Task: estimate the DFT-LDA result for Rh substituting for In (Rh_In) (site 2 of 2) in epsilon-indium(II) selenide (1 in 16) (remark: doubtful: it includes the strain energy of another functional's geometry).
Answer: ΔE_sub 2.22 eV

Task: estimate the DFT (r2SCAN) result for Zn substituting for Al (Zn_Al) (next to 2 N) in Al3 N1 P2 in Imm2 (1 in 27).
Answer: ΔE_sub 1.49 eV

Task: estimate the DFT (r2SCAN) result for P substituting for Te in Y2Se2Te in Immm (1 in 7).
Answer: ΔE_sub 1.84 eV

Q: What does r2SCAN-L give for Bi substituting for Te (Bi_Te) in Hf1 S1 Te1 in P-3m1 (1 in 8) (remark: doubtful: it includes the strain energy of another functional's geometry)?
A: The ΔE_sub is 1.65 eV.

Q: What does DFT (PBEsol) give for Cs substituting for Ba (Cs_Ba) in barium silicide in P6/mmm (1 in 12)?
A: The ΔE_sub is 1.94 eV.

Task: estimate the DFT (r2SCAN) result for Sn substituting for Ta (Sn_Ta) in tantalum disulphide in R-3m (1 in 8) (remark: doubtful: it includes the strain energy of another functional's geometry).
Answer: ΔE_sub 3.15 eV

Q: What does MS1 give for Se substituting for Si (Se_Si) (site 2 of 2) in 4H-carborundum (1 in 16) (remark: doubtful: it includes the strain energy of another functional's geometry)?
A: The ΔE_sub is 6.34 eV.

Task: estimate the PBEsol+D3(BJ) result for As substituting for S (As_S) (5-fold site) in Ge1 Na2 S3 in P2_1/c (1 in 12) (remark: doubtful: it includes the strain energy of another functional's geometry).
Answer: ΔE_sub 2.84 eV

Q: What does DFT (PBEsol) give for Si substituting for Ga (Si_Ga) (site 2 of 7) in As3 Ga7 In1 P5 in Pm (1 in 28) (remark: doubtful)?
A: The ΔE_sub is 1.10 eV.

Task: estimate the DFT (r2SCAN) result for Zn substituting for Mg (Zn_Mg) (next to 2 Ag, 6 Au and 6 Mg) in Ag2 Au2 Mg3 in C2/m (1 in 12).
Answer: ΔE_sub 0.65 eV

Task: estimate the PET-OMat-S (machine-learned potential) result for Ti substituting for Sn (Ti_Sn) in ilmenite zinc tin trioxide (1 in 8).
Answer: ΔE_sub -4.04 eV

Task: estimate the AM05 result for Bi substituting for Ti (Bi_Ti) (6-fold site) in Al1 N2 Ti3 in P6_3/mmc (1 in 24) (remark: doubtful: it includes the strain energy of another functional's geometry).
Answer: ΔE_sub 9.92 eV

Q: What does hybrid DFT (HSE06) give for Sb substituting for Zr (Sb_Zr) in zirconium(IV) fluoride in I4_1/amd (1 in 8)?
A: The ΔE_sub is 9.35 eV.

Q: What does hybrid DFT (HSE06) give for Sb substituting for Se (Sb_Se) (site 3 of 3) in a sheet of In4 S1 Se3 (1 in 12) (remark: doubtful: it includes the strain energy of another functional's geometry)?
A: The ΔE_sub is 2.28 eV.

Q: What does DFT (PBEsol) give for In substituting for Pb (In_Pb) (site 2 of 7) in Pb7 Se3 Sn1 Te5 in P1 (1 in 14)?
A: The ΔE_sub is 0.47 eV.

Q: What does hybrid DFT (HSE06) give for Hf substituting for Sc (Hf_Sc) in Ge6 Rh7 Sc4 in Im-3m (1 in 8)?
A: The ΔE_sub is 0.33 eV.